Computed values

formula	space group	theory	result
rhombohedral In1 Sc1 Se2	R-3m	an optimally tuned hybrid (PBE-based, with a spin-orbit correction)	computed excess of the least direct gap over the band gap, by the optimally tuned hybrid 0.96 eV
2H-AlP	-	an optimally tuned hybrid (PBE-based)	computed excess of the least direct gap over the band gap, by the optimally tuned hybrid 0.55 eV; tuned share of exact exchange at short range 28.6 %; spread of the Wannier function that it's tuned on 2.76 Å²